First-principles data

Q: What does HSE06 hybrid DFT give for a Ni(Al) center (site 1 of 2) in D022 Al3Nb in I4/mmm (sublattice concentration 1/27)?
A: The ΔE_sub is 1.51 eV.

Q: What does r2SCAN meta-GGA give for a Lu(Sc) center (12-fold site) in monoclinic Al2Zn9Sc3 in C2/m (sublattice concentration 1/6)?
A: The ΔE_sub is -0.12 eV.

Task: estimate the rMS-RPBEl result for a Fe(V) center (site 1 of 3) in trigonal V3Ta2TiC3 in P3m1 (sublattice concentration 1/12) (remark: doubtful: it includes the strain energy of another functional's geometry).
Answer: ΔE_sub 1.14 eV

Q: What does rSCAN give for a Br(I) center in orthorhombic Cr2Se2ClI in Pmm2 (sublattice concentration 1/4) (remark: doubtful: it includes the strain energy of another functional's geometry)?
A: The ΔE_sub is -0.60 eV.

Task: estimate the r2SCAN meta-GGA result for a Cd(Mg) center (site 2 of 2) in rhombohedral Zn5Mg2S7 in R3m (sublattice concentration 1/6).
Answer: ΔE_sub 1.75 eV

Q: What does r2SCAN meta-GGA give for a Ta(Ga) center in chalcopyrite GaCuS2 in I-42d (sublattice concentration 1/8)?
A: The ΔE_sub is 1.31 eV.

Task: estimate the rVV10 result for a Bi(Nb) center (site 2 of 2) in hexagonal NbSe2 in P63/mmc (sublattice concentration 1/12).
Answer: ΔE_sub 3.19 eV

Task: estimate the GAM result for a bismuth atom occupying an aluminum lattice site in Pt3Al in P4/mbm (1 in 8) (remark: doubtful: it includes the strain energy of another functional's geometry).
Answer: ΔE_sub 1.93 eV

Q: What does rev-vdW-DF2 give for a Hg(In) center (site 1 of 4) in rhombohedral Al3In4P6As in R3m (sublattice concentration 1/12) (remark: doubtful: it includes the strain energy of another functional's geometry)?
A: The ΔE_sub is 1.42 eV.

Task: estimate the HSE06 hybrid DFT result for a Se(O) center (4-fold site) in orthorhombic perovskite GaYO3 (sublattice concentration 1/24).
Answer: ΔE_sub 5.95 eV

Task: estimate the r2SCAN+D3(BJ) result for an Al(Ga) center (site 2 of 3) in tetragonal Ga5In2Sb7 in I-4m2 (sublattice concentration 1/10) (remark: doubtful: it includes the strain energy of another functional's geometry).
Answer: ΔE_sub -0.03 eV

Q: What does HSE06 hybrid DFT give for a Ge(Si) center (site 2 of 2) in orthorhombic Pd3CaSi2 in Imm2 (sublattice concentration 1/12)?
A: The ΔE_sub is 0.26 eV.